AM05 predicts that Fe4CuNi2 in R-3m (remark: doubtful: it includes the strain energy of another functional's geometry) has a formation energy from the elements of 0.2 eV atom⁻¹.
r²SCAN gives Ga3NPAs in P3m1 a formation energy from the elements of -0.3 eV atom⁻¹.
GGA-PBE gives tetragonal ordered Cd<sub>0.5</sub>Zn<sub>0.5</sub>Te in P-4m2 a formation energy from the elements of -0.6 eV atom⁻¹.
DFT-LDA predicts that Sn3Ge7 in R3m (remark: doubtful: it includes the strain energy of another functional's geometry) has a formation energy from the elements of 0.1 eV atom⁻¹.
PBE+U gives monoclinic V<sub>3</sub>MnAg<sub>2</sub>O<sub>10</sub> in Pm a formation energy from the elements of -1.8 eV atom⁻¹.
GGA-PBE predicts that monoclinic In<sub>2</sub>Cd<sub>3</sub>GeO<sub>8</sub> in Cm has a formation energy from the elements of -1.3 eV atom⁻¹.
DFT-LDA gives tetragonal Ga<sub>5</sub>NSb<sub>4</sub> in P4/mmm a formation energy from the elements of 0.3 eV atom⁻¹.
GGA-PBE predicts that LiInF4 in R-3m has a formation energy from the elements of -2.6 eV atom⁻¹.
r²SCAN predicts that orthorhombic ordered Ta<sub>0.5</sub>Nb<sub>0.5</sub>O<sub>2</sub> in Cmmm (remark: doubtful: it includes the strain energy of another functional's geometry) has a formation energy from the elements of -2.7 eV atom⁻¹.
DFT-LDA predicts that hexagonal WPF in P-6m2 (remark: doubtful: it includes the strain energy of another functional's geometry) has a formation energy from the elements of -0.5 eV atom⁻¹.
SevenNet-l3i5+D3(BJ) (machine-learned potential) predicts that orthorhombic ZrSi<sub>3</sub>O<sub>8</sub> in C222 has a formation energy from the elements of -2.7 eV atom⁻¹.
WC predicts that SnSi4C5 in P3m1 (remark: doubtful: it includes the strain energy of another functional's geometry) has a formation energy from the elements of 0.0 eV atom⁻¹.
r2SCAN+rVV10 gives tetragonal PbZnO<sub>2</sub> in P4mm (remark: doubtful: it includes the strain energy of another functional's geometry) a formation energy from the elements of -1.3 eV atom⁻¹.
GGA-PBE predicts that Be12Ta in I4/mmm has a formation energy from the elements of -0.2 eV atom⁻¹.
GGA-PBEsol gives tetragonal CuNaO in I4/mmm a formation energy from the elements of -1.0 eV atom⁻¹.
optB88-vdW predicts that FePtNi6 in P4/mmm (remark: doubtful: it includes the strain energy of another functional's geometry) has a formation energy from the elements of -0.1 eV atom⁻¹.